First-principles data

LuZrBi (P4/nmm) was studied in HSE06, where its ΔH_f equals -0.62 eV per atom.

Hf2NbSe3Te3 (P3m1) was studied in rev-vdW-DF2, where its ΔH_f equals -0.91 eV per atom.

Within HSE06, Sc2FeAl4Si2 (I4/mmm) is found to have a ΔH_f of -0.41 eV per atom.

W2Sn3S2Se8 (P3m1) was studied in HSE06 (remark: doubtful: it includes the strain energy of another functional's geometry), where its ΔH_f equals -0.26 eV per atom.

ZrSn2SSe5 (P3m1) was studied in r2SCAN+rVV10, where its ΔH_f equals -0.86 eV per atom.

MoSn4 (I-42m) was studied in PBEsol, where its ΔH_f equals 0.06 eV per atom.

Within LDA, TiNb3S4Se4 (P3m1) (remark: doubtful: it includes the strain energy of another functional's geometry) is found to have a ΔH_f of -1.07 eV per atom.

Se2I (C2/m) was studied in rev-vdW-DF2, where its ΔH_f equals -0.12 eV per atom.

Within r2SCAN, CaGeAs2O8 (C2/m) is found to have a ΔH_f of -1.88 eV per atom.

Within r2SCAN, Co6BGa2 (P-62m) (spin-polarized, FM) (remark: doubtful) is found to have a ΔH_f of -0.09 eV per atom.

Hf2SnSiO8 (P2/m) was studied in r2SCAN, where its ΔH_f equals -3.04 eV per atom.

Within r2SCAN, Co3Pt2Ni3 (R-3m) is found to have a ΔH_f of -0.01 eV per atom.

NbTa5Mo6 (Immm) was studied in r2SCAN+rVV10 (remark: doubtful: it includes the strain energy of another functional's geometry), where its ΔH_f equals -0.19 eV per atom.

Within PET-OMat-S (machine-learned potential), TiPSe (Immm) is found to have a ΔH_f of -0.89 eV per atom.

Within HSE06, RbHg2GaTe4 (I222) is found to have a ΔH_f of -0.53 eV per atom.

strontium zirconium trioxide (Cmcm) was studied in PBEsol, where its ΔH_f equals -3.40 eV per atom. Experimentally, SrZrO3 (Pnma) has a formation enthalpy of -1767.3 kJ/mol (298 K).